Simulation summary

Formula & Symmetry & System & Functional & Volume per atom [Å^3/atom] \\
\hline
Au2SnBi & R-3m & - & DFT-r2SCAN & 24.2 \\
In5Te6 & C2/m & -1.5% biaxial strain in the (010) plane & DFT-r2SCAN & 30.6 \\
triclinic SrAg$_{2}$SnS$_{3}$Se & P1 & [010] axis strained uniaxially by +0.75% & optPBE-vdW & 25.7 \\
CaAgZnSi2 & C2 & - & SevenNet-l3i5 (machine-learned potential) & 18.7 \\